- solid Ti(C9H13)(C5H5)Cl2 (C9H13 has SMILES CCCCc1ccc[cH-]1), molecular crystal, space group Pna21, 4 formula units per primitive cell, hypothetical packing copied from the Zr analogue: rev-vdW-DF2 crystal density 1.462 g cm⁻³, shortest unit-cell edge 6.528 Å, length of the second-longest crystallographic axis 10.154 Å, longest lattice parameter 20.914 Å
- manganese-doped HfO₂ in the polar Pca2_1 phase, Mn on 3.12% of cation sites with compensating V_O on 1.56% of O sites, no applied stress, one SQS realization with cell contents Hf₃₁MnO₆₃: r²SCAN+rVV10 theoretical density 10.331 g cm⁻³, effective frequency of the polar lattice vibrations 309 cm⁻¹
- Ru₈₀O₂₀ in amorphous form, structure obtained by quenching the liquid: DFT-PBEsol (remark: a learned potential made the glass) mass density ρ 10.9 g cm⁻³
- IrAl (Pm-3m), randomly placed Ir vacancies, 11.8 per 100 lattice sites, or 24% of the Ir sites: DFT-PBEsol calculated density 11.1 g cm⁻³, volume dilatation referred to a perfect lattice of as many sites (uncertain by no less than 0.5 percentage points) -3.0 %
- crystalline Pb(acac)2, molecular crystal, space group P21/c, Z = 4 in the primitive cell: rev-vdW-DF2 crystal density 2.414 g cm⁻³, unique-axis length 7.788 Å, wavenumber of the lowest-lying optical phonon at the Brillouin zone center 16 cm⁻¹
- solid Hf(C5H4tBu)2Cl2, molecular crystal, space group P21, 2 formula units per primitive cell, hypothetical packing copied from the Ti analogue: rev-vdW-DF2 crystal density 1.840 g cm⁻³, unique-axis length 12.803 Å
- Ca-substituted wurtzite ZnO (25% cation-site substitution), (0001) film, εxx = εyy = -3%, single SQS cell (Zn₃₆Ca₁₂O₄₈): r²SCAN+rVV10 theoretical density 4.969 g cm⁻³, effective polar phonon frequency perpendicular to the c axis 398 cm⁻¹, ω_eff,∥ of the polar phonons (∥ c) 379 cm⁻¹
- solid Cu4(C3H5O2)4 (C3H5O2 has SMILES CCC(=O)[O-]), molecular crystal, P-1, Z = 2 (primitive cell), ordered model of the disordered structure: rev-vdW-DF2 (remark: the crystal's bond lengths may be wrong, to judge by measurements) crystal density 2.184 g cm⁻³
- cubic Mo (molybdenum) (Im-3m), randomly placed interstitial B atoms, 6.0 defects per 100 lattice sites: DFT-PBEsol calculated density 10.2 g cm⁻³, volume dilatation referred to a perfect lattice of as many sites (uncertain by no less than 0.5 percentage points) 3.8 %
- tetragonal (P42/nmc) Hf0.5Zr0.5O2 with Sc on 6.25% of the cation sites and compensating vacancies on 1.56% of the O sites, clamped to the polar phase's (111) plane at 0% biaxial strain, in its own lowest orientation, one quasi-random Hf15Zr15Sc2O63 cell: r²SCAN+rVV10 theoretical density 8.052 g cm⁻³, effective frequency of the polar lattice vibrations 197 cm⁻¹
- solid Al2Cu2(OtBu)8, molecular solid, space group: P-1, formula units per primitive cell: 1: rev-vdW-DF2 (remark: the crystal's bond lengths may be wrong, to judge by measurements) crystal density 1.272 g cm⁻³
- Ti₅₄C₃₆N₁₀ in amorphous form, structure obtained by quenching the liquid: DFT-PBEsol (remark: some light atoms bonded to each other; a learned potential made the glass) mass density ρ 4.69 g cm⁻³
- solid-phase Cu₄(C₃H₉O₃P)₄(O₂CCF₃)₄ (with C₃H₉O₃P given by the SMILES COP(OC)OC), molecular crystal, P-1, Z = 2 (primitive cell), ordered model of the disordered structure: rev-vdW-DF2 crystal density 1.940 g cm⁻³, wavenumber of the lowest-lying optical phonon at the Brillouin zone center 14 cm⁻¹
- polar orthorhombic (Pca21) HfO2 with Ca on 6.25% of the cation sites and Mo on 6.25% of the cation sites, stress-free, one quasi-random Hf28Ca2Mo2O64 cell: r²SCAN+rVV10 theoretical density 9.812 g cm⁻³, effective frequency of the polar lattice vibrations 295 cm⁻¹
- solid Hf(C13H14Si)(NMe2)2 (C13H14Si has SMILES c1c[cH-]c([Si]2(c3cc[cH-]c3)CCC2)c1), molecular crystal, sp. gr. P-1, Z(primitive) = 2, assumed isotypic with the Zr analogue: rev-vdW-DF2 crystal density 1.837 g cm⁻³
- solid Hf(C12H14NO)2(NMe2)2 (C12H14NO has SMILES CC([O-])=CC(C)=Nc1ccc(C)cc1), molecular crystal, space group P21/c, Z = 4 in the primitive cell: rev-vdW-DF2 crystal density 1.580 g cm⁻³, unique-axis length 8.916 Å
- tetragonal HfO₂ in P42/nmc with Si at 3.12% of the cation sites and uncompensated O vacancies at 3.12% of the O sites, no applied stress, one SQS realization with cell contents Hf₃₁SiO₆₂: r²SCAN+rVV10 theoretical density 10.416 g cm⁻³
- charge-compensated Mg-doped tetragonal HfO₂ (P42/nmc) with Mg on 3.12% of cation sites and vacancies on 1.56% of O sites, in-plane cell vectors of the polar phase's (111) plane scaled by -3% biaxial strain, own orientation of lowest energy, one special quasi-random Hf₃₁MgO₆₃ cell: r²SCAN+rVV10 (remark: the tetragonal cell is distorted, and is tetragonal only on average) theoretical density 10.086 g cm⁻³, effective frequency of the polar lattice vibrations 318 cm⁻¹
- cubic TiC (titanium(IV) carbide) (Fm-3m), randomly placed Si atoms on Ti sites, 2.9 defects per 100 lattice sites, i.e. 6% of the Ti sublattice: DFT-PBEsol calculated density 4.96 g cm⁻³, volume dilatation referred to a perfect lattice of as many sites (uncertain by no less than 0.5 percentage points) -0.8 %
- monoclinic (P21/c) Hf0.5Zr0.5O2 with Ca on 3.12% of the cation sites and compensating vacancies on 1.56% of the O sites, clamped to the polar phase's (001) plane at -2% biaxial strain, in its own lowest orientation, one quasi-random Zr16Hf15CaO63 cell: r²SCAN+rVV10 theoretical density 7.961 g cm⁻³, effective frequency of the polar lattice vibrations 364 cm⁻¹
- monoclinic P21/c ZrO₂ doped with 6.25% Ce on the cation sites, in-plane cell vectors of the polar phase's (001) plane scaled by +1% biaxial strain, own orientation of lowest energy, one special quasi-random Zr₃₀Ce₂O₆₄ cell: r²SCAN+rVV10 theoretical density 5.883 g cm⁻³, effective frequency of the polar lattice vibrations 331 cm⁻¹
- charge-compensated In-doped tetragonal ZrO₂ (P42/nmc) with In on 6.25% of cation sites and vacancies on 1.56% of O sites, no applied stress, one SQS realization with cell contents Zr₃₀In₂O₆₃: r²SCAN+rVV10 theoretical density 6.137 g cm⁻³, effective frequency of the polar lattice vibrations 211 cm⁻¹
- wurtzite GaN with Sr on 8.33% of the cation sites and Ge on 8.33% of the cation sites, stress-free, one quasi-random Ga40Sr4Ge4N48 cell: r²SCAN+rVV10 theoretical density 5.953 g cm⁻³, effective polar phonon frequency perpendicular to the c axis 516 cm⁻¹, ω_eff,∥ of the polar phonons (∥ c) 480 cm⁻¹
- cubic RhAl (rhodium aluminide) (Pm-3m), randomly placed Cl atoms on Rh sites, 6.1 defects per 100 lattice sites, i.e. 12% of the Rh sublattice: DFT-PBEsol (remark: many defects may have changed form on relaxing) calculated density 7.36 g cm⁻³, volume dilatation referred to a perfect lattice of as many sites (uncertain by no less than 0.5 percentage points) 4.6 %
- tetragonal (P42/nmc) HfO2 with Si on 6.25% of the cation sites, clamped to the polar phase's (111) plane at -2% biaxial strain, in its own lowest orientation, one quasi-random Hf30Si2O64 cell: r²SCAN+rVV10 (remark: the tetragonal cell is distorted, and is tetragonal only on average) theoretical density 10.077 g cm⁻³, effective frequency of the polar lattice vibrations 271 cm⁻¹
- cubic Rh (elemental rhodium) (Fm-3m), randomly placed interstitial H atoms, 12.0 defects per 100 lattice sites: DFT-PBEsol calculated density 12.4 g cm⁻³, volume dilatation referred to a perfect lattice of as many sites (uncertain by no less than 0.5 percentage points) 2.2 %
- Y-substituted wurtzite Al₀.₇₅Sc₀.₂₅N (2.08% cation-site substitution), no applied stress, one SQS realization with cell contents Al₃₅Sc₁₂YN₄₈: r²SCAN+rVV10 theoretical density 3.421 g cm⁻³, effective polar phonon frequency perpendicular to the c axis 618 cm⁻¹, ω_eff,∥ of the polar phonons (∥ c) 510 cm⁻¹
- monoclinic (P21/c) ZrO2 with Ti on 12.5% of the cation sites, clamped to the polar phase's (111) plane at -2% biaxial strain, in its own lowest orientation, one quasi-random Zr28Ti4O64 cell: r²SCAN+rVV10 (remark: the monoclinic phase is strongly distorted) theoretical density 5.710 g cm⁻³, effective frequency of the polar lattice vibrations 296 cm⁻¹
- charge-compensated Al-doped tetragonal Hf₀.₅Zr₀.₅O₂ (P42/nmc) with Al on 6.25% of cation sites and vacancies on 1.56% of O sites, in-plane cell vectors of the polar phase's (111) plane scaled by -2% biaxial strain, own orientation of lowest energy, one special quasi-random Hf₁₅Zr₁₅Al₂O₆₃ cell: r²SCAN+rVV10 (remark: the tetragonal cell is distorted, and is tetragonal only on average) theoretical density 7.944 g cm⁻³, effective frequency of the polar lattice vibrations 254 cm⁻¹
- wurtzite AlN with B on 8.33% of the cation sites, (0001) film at -1% biaxial strain, one quasi-random Al44B4N48 cell: r²SCAN+rVV10 theoretical density 3.355 g cm⁻³, effective polar phonon frequency perpendicular to the c axis 694 cm⁻¹, ω_eff,∥ of the polar phonons (∥ c) 629 cm⁻¹
- Li-doped wurtzite Zn₀.₆₇Mg₀.₃₃O with 4.17% cation substitution and compensating O vacancies on 2.08% of O sites, no applied stress, one SQS realization with cell contents Zn₃₀Mg₁₆Li₂O₄₇: r²SCAN+rVV10 theoretical density 4.590 g cm⁻³, effective polar phonon frequency perpendicular to the c axis 443 cm⁻¹, ω_eff,∥ of the polar phonons (∥ c) 396 cm⁻¹
- tetragonal (P42/nmc) ZrO2 with La on 3.12% of the cation sites and F on 1.56% of the anion sites, stress-free, one quasi-random Zr31LaO63F cell: r²SCAN+rVV10 theoretical density 6.094 g cm⁻³, effective frequency of the polar lattice vibrations 203 cm⁻¹